{"formula": "amorphous SiO₂ surface with OH at an areal density of 4.1 nm⁻²", "case": "Ti atom (in Br2Ti; bonded to 2 Br, and to 2 O of the surface) of the adsorbed product of the step O-H* + O-TiBr3* → (O)2TiBr2* + HBr (earlier: TiBr4 binds at O-H and loses Br as HBr), coverage 0.69 per nm²", "xc": "PBEsol ΔSCF on r2SCAN+rVV10 geometries", "remark": "not checked against measurements; one small patch, and a learned potential made the glass; the surface is metastable, as it has a lower form; the product may have lower forms; less sure for a transition metal in a compound", "core-level Ti 2p3/2 binding-energy shift (relative to Ti bonded to 4 Br in gaseous TiBr4) [eV]": -0.44}
{"formula": "Ni(CO)₄ adsorbate on delta-Ni₂Si(100) indexed with b < a < c, Ni termination, precovered with N(CH₃)₂ at 2.9 nm⁻²", "case": "1.05 nm² cell", "xc": "rev-vdW-DF2", "remark": "the layer rearranges into a higher form than its reference, and a lower one may exist; an adsorbed state may be short-lived; it may split as it lands", "shortest bond from adsorbate Ni to surface Ni [Å]": 2.44, "shortest bond from adsorbate Ni to surface Si [Å]": 2.85, "shortest bond from adsorbate C to surface Ni [Å]": 1.81, "shortest bond from adsorbate O to surface Ni [Å]": 2.19, "longest Ni-C bond length within the adsorbate [Å]": 2.01, "longest C-O bond length within the adsorbate [Å]": 1.20}
{"formula": "gas-phase ion-pair formation e⁻ + Se(NH2)(NHtBu) → Se(NHtBu)⁺ + NH2⁻ + e⁻", "xc": "r2SCAN-D4//ωB97X-D3(BJ)", "remark": "not checked against measurements", "thermochemical threshold energy at 0 K [eV]": 9.25}
{"formula": "O/TiN(111) (1 ML in bulk-continuation N sites, 1/3 of the O present as OH)", "case": "surface O atom (bonded to 3 Ti; accepting an H bond from N; 0.1 Å below the adsorbate-free surface's top heavy atom) beside reacted HfCp(NMe2)3 (turned into C11H24HfN3 (with H from the slab, with no bond to the surface)), coverage 0.62 per nm²", "xc": "RPBE ΔSCF on r2SCAN+rVV10 geometries", "remark": "its lab check passed, but had no case like this; an idealized termination; other products may be lower; the hole is probably overscreened in this small cell", "core-level O 1s binding energy (from the Fermi level, calibrated to one measured line) [eV]": 530.03}
{"formula": "gas-phase protolysis WHCp2I + HI → WCp2I2 + H2", "xc": "transition-state theory with Eckart tunneling on ωB97M-V//ωB97X-D3(BJ)", "remark": "this method missed its lab check on rates", "log10 of the rate constant in cm³ molecule⁻¹ s⁻¹ (100 °C, high-pressure limit)": -29.4, "log10 of the rate constant in cm³ molecule⁻¹ s⁻¹ (200 °C, high-pressure limit)": -25.9, "log10 of the rate constant in cm³ molecule⁻¹ s⁻¹ (300 °C, high-pressure limit)": -23.6, "log10 of the rate constant in cm³ molecule⁻¹ s⁻¹ (400 °C, high-pressure limit)": -21.9}
{"formula": "diamond cubic Si", "sg": "Fd-3m", "case": "Ga on Si's site next to In on Si's site, net spin 1 μB at charge -1 and 0 μB at charge -2", "xc": "r2SCAN", "remark": "the pair isn't bound at some charges; one charge would lose its carrier to a band", "mass-weighted displacement ΔQ between the charge states (-1/-2) [amu^½ Å]": 1.50, "largest displacement of an atom between the charge states (-1/-2) [Å]": 0.08}
{"formula": "reaction Ir(EtCp)(chd)* → Ir(cyclo[C(CHCH3)CHCHCHCH])(chd)* + H* on Ir(111) precovered with 3.7 NH per nm²", "case": "1.61 nm² cell, chd: 1,3-cyclohexadiene", "xc": "harmonic transition-state theory on r2SCAN+rVV10//rev-vdW-DF2", "remark": "the same calculation in rev-vdW-DF2 missed its lab check on clean surfaces' barriers; the layer has a lower arrangement that the search missed; the search may have missed a lower arrangement of the layer; may be too fast, as any rise to the separated fragments isn't counted", "log10 of the forward rate constant in s⁻¹ (200 °C)": 3.2, "log10 of the forward rate constant in s⁻¹ (300 °C)": 4.9, "log10 of the forward rate constant in s⁻¹ (400 °C)": 6.1}
{"formula": "bixbyite In₂O₃", "case": "Ir substitutional on In, charge +1, spin 1/2, on the In site with 6 O at a mean 2.18 Å, about Ci symmetry, nucleus: In with 6 O at 2.11 to 2.29 Å, 3.35 Å from the atom with the most spin, mean of 2 alike", "xc": "HSE06", "remark": "the isotropic part lacks core polarization", "principal ¹¹⁵In hyperfine value (smallest in size) [MHz]": 143, "principal ¹¹⁵In hyperfine value (middle in size) [MHz]": 145, "principal ¹¹⁵In hyperfine value (largest in size) [MHz]": 166}
{"formula": "vacuum-separated Hf₀.₅Zr₀.₅O₂ (011) slab containing 8 cation layers and constructed from the monoclinic structure (space group P21/c)", "case": "Hf and Zr in alternate planes, with 3 NH3 taken up on each face per 38 Å² cell", "xc": "r2SCAN+rVV10", "remark": "not checked against measurements; sensitive to the arrangement of H", "effective coordination number in cation layer 1 (counted from the face with the higher vacuum level)": 6.7, "effective coordination number in cation layer 2 (counted from the face with the higher vacuum level)": 6.7, "effective coordination number in cation layer 3 (counted from the face with the higher vacuum level)": 6.7, "effective coordination number in cation layer 4 (counted from the face with the higher vacuum level)": 6.7, "effective coordination number in cation layer 5 (counted from the face with the higher vacuum level)": 6.7, "effective coordination number in cation layer 6 (counted from the face with the higher vacuum level)": 6.7}
{"formula": "pristine (1̄11) facet of m-HfO₂", "case": "C atom (in C4H13N2Si; bonded to 3 H and N; one of 4 alike) of the adsorbed product of the step SiH(NMe2)3 → SiH(NMe2)2* + NMe2*, coverage 0.76 per nm²", "xc": "HSE06 ΔSCF on r2SCAN+rVV10 geometries", "remark": "its lab check passed, but had no case like this; the product may have lower forms", "core-level C 1s binding energy (from the vacuum level of the adsorbate-free surface, calibrated to one measured line) [eV]": 291.56}
{"formula": "amorphous oxide of In and Ga in the atomic ratio 2:1", "case": "O atom (bonded to 4 In; to 3 In without the defect; 2.41 Å from the defect) at an O vacancy holding one H (charge -1; as H on metal; the missing O was bonded to 2 In and 1 Ga; nearest metals In at 1.6 Å, Ga at 1.8 Å, In at 2.2 Å, In at 3.5 Å and In at 3.5 Å)", "xc": "r2SCAN", "remark": "such values missed their lab check; a learned potential made the glass; it may ionize in a larger cell; metals trap two of the electrons, and in HSE06 such forms are almost never as stable as charge +1", "quadrupole coupling C_Q of ¹⁷O [MHz]": -2.00, "field-gradient asymmetry η": 0.07}
{"formula": "O₂(a) → 2 O(a) over Ru(0001) predosed with Cl to 5.9 atoms/nm²", "case": "1.02 nm² cell", "xc": "rev-vdW-DF2", "remark": "this method missed its lab check on clean surfaces' barriers", "activation barrier from the adsorbed reactant [eV]": 0.03, "reverse activation barrier from the separately adsorbed products [eV]": 3.36}
{"formula": "zircon-type ZrSiO₄", "case": "H at an interstitial site next to a vacancy on the O sublattice, charge 0, spin 1/2, about Cs symmetry, nucleus: Zr with 7 O at 2.09 to 2.30 Å and 1 H at 2.36 Å, 3.76 Å from the atom with the most spin", "xc": "r2SCAN on HSE06 geometries", "remark": "not checked against measurements; this charge is never the stable one", "quadrupole coupling eQVzz/h of ⁹¹Zr [MHz]": -41.1}
{"formula": "CdTe", "case": "Ti substitutional on Cd, net spin 1 μB at charge +1 and 2 μB at charge 0", "xc": "DD-r2SCAN", "remark": "such values missed their lab check", "relaxation energy (charge +1, from the geometry of charge 0) [eV]": 0.26, "Huang Rhys factor (charge +1, from the geometry of charge 0)": 18, "effective phonon energy (charge +1, along the +1/0 configuration coordinate) [meV]": 14, "relaxation energy (charge 0, from the geometry of charge +1) [eV]": 0.26, "Huang Rhys factor (charge 0, from the geometry of charge +1)": 18, "effective phonon energy (charge 0, along the +1/0 configuration coordinate) [meV]": 14}
{"formula": "oxygen-vacancy–hydrogen complex near the interface of an amorphous SiO₂ film on amorphous InGaZnO₄", "case": "3.1 Å into the amorphous InGaZnO4 from interface 2", "xc": "r2SCAN", "remark": "one site in one model; a lower structure may be missing; the passivant doesn't stay bonded at the defect; an unsure charge correction; its depth differs with its charge; not checked against measurements", "binding energy (positive if bound) relative to interstitial H 6.0 Å into the amorphous InGaZnO4 (Fermi level at the VBM of amorphous InGaZnO4) [eV]": -0.23, "binding energy (positive if bound) relative to interstitial H 6.0 Å into the amorphous InGaZnO4 (Fermi level at mid-gap of amorphous InGaZnO4) [eV]": -0.23}
{"formula": "GaP", "case": "As substitutional on Ga, charge +2, atom: P with 1 As at 2.35 Å and 3 Ga at 2.42 Å, 2.4 Å from the defect", "xc": "r2SCAN", "remark": "metastable, as the same atoms form a lower defect", "Bader charge of P (ground state) [e]": -0.56, "change in the Bader charge of P (from the perfect crystal) [e]": 0.24}
{"formula": "MgO", "case": "vacancy on the Mg sublattice next to a Sc substitutional on Mg, charge +2, spin 3/2, about C2v symmetry, nucleus: Sc with 6 O at 2.05 to 2.17 Å, part of the defect, 3.57 Å from the atom with the most spin", "xc": "DD-PBE0 on HSE06 geometries", "net spin on the atom (in its Voronoi cell) [electrons]": -0.002}
{"formula": "GaN(101̄0) with OH singly capping each uppermost Ga and H singly capping each uppermost N, at an adsorbed HF loading of 6.1 per nm²", "case": "reaction HF(g) → HF(surface, split or whole), 0.99 nm² cell", "xc": "HSE06//r2SCAN+rVV10", "remark": "not checked against measurements; a rebuilt layer, which a real surface needn't reach", "mean reaction energy (from zero up to this coverage) [eV]": -0.93, "mean reaction energy (from 4.1 per nm² up to this coverage) [eV]": -0.78}
{"formula": "gaseous Zn(CH2Ph)Cl", "case": "name: (benzyl)chlorozinc", "xc": "G0W0@ωB97X-D3(BJ)//ωB97X-D3(BJ)", "remark": "not checked against measurements", "binding energy of occupied level 8 (counted from the highest, with levels of like energy grouped) [eV]": 13.6, "binding energy of occupied level 9 (counted from the highest, with levels of like energy grouped) [eV]": 14.1, "binding energy of occupied level 10 (counted from the highest, with levels of like energy grouped) [eV]": 14.5, "binding energy of occupied level 11 (counted from the highest, with levels of like energy grouped) [eV]": 15.6, "binding energy of occupied level 12 (counted from the highest, with levels of like energy grouped) [eV]": 17.0, "binding energy of occupied level 13 (counted from the highest, with levels of like energy grouped) [eV]": 17.6}
{"formula": "amorphous oxide of In and Ga in the atomic ratio 1:2", "case": "O atom (bonded to 3 Ga; 3.05 Å from the defect) at interstitial H (charge -1; as a hydroxyl; nearest metals Ga at 2.4 Å, Ga at 2.4 Å, Ga at 2.5 Å, In at 2.6 Å and Ga at 3.1 Å)", "xc": "r2SCAN", "remark": "such values missed their lab check; a learned potential made the glass; metals trap two of the electrons, and in HSE06 such forms are almost never as stable as charge +1; includes a lasting rearrangement of the glass", "quadrupole coupling C_Q of ¹⁷O [MHz]": 5.98, "field-gradient asymmetry η": 0.24}
{"formula": "reaction W((CH3)3CN)2(N(CH3)2)2* → W((CH3)3CN)2(CH3NCH2)(N(CH3)2)* + H* on Si-terminated tetragonal WSi2(112)", "xc": "harmonic transition-state theory on r2SCAN+rVV10//rev-vdW-DF2", "remark": "the same calculation in rev-vdW-DF2 missed its lab check on barriers", "log10 of the forward rate constant in s⁻¹ (200 °C)": -5.3, "log10 of the forward rate constant in s⁻¹ (300 °C)": -2.0, "log10 of the forward rate constant in s⁻¹ (400 °C)": 0.3, "log10 of the backward rate constant in s⁻¹ (300 °C, per site at unit coverages)": -4.1}
{"formula": "fluorinated rutile GeO2(110), with 5.6 terminal F and 5.6 bridging F per nm²", "case": "recoil ejection of O from the surface, kick along the outward normal to the O atom, which has 3 O-Ge bonds to the surface and lies 1.85 Å below the highest atom, 1.07 nm² cell at 0 K", "xc": "r2SCAN", "remark": "not checked against measurements", "frozen-atom removal energy (to take neutral O far away with every atom frozen) [eV]": 7.83}
{"formula": "amorphous indium gallium zinc oxide with an atomic ratio of In:Ga:Zn = 1:3:2", "case": "O atom (of a hydroxyl; neighbours Zn at 2.08 Å (which has 4 O), Zn at 2.08 Å (4 O), In at 2.17 Å (6 O); H at 0.987 Å; 0.99 Å from the defect) at interstitial H (charge +1; as a hydroxyl; nearest metals Zn at 2.5 Å, Zn at 2.5 Å, In at 2.6 Å, In at 2.7 Å and In at 2.8 Å)", "xc": "r2SCAN", "remark": "such values missed their lab check; a learned potential made the glass", "quadrupole coupling C_Q of ¹⁷O [MHz]": -5.06, "field-gradient asymmetry η": 0.26}
{"formula": "clean Al(100) surface after uptake of 3.1 Br atoms/nm²", "case": "removal of one surface atom as AlBr3(g), 1.27 nm² cell", "xc": "r2SCAN+rVV10", "remark": "not checked against measurements; a rebuilt layer, which a real surface needn't reach; an upper bound", "removal energy (at the easiest site found, with any ligands taken from the surface) [eV]": 1.87}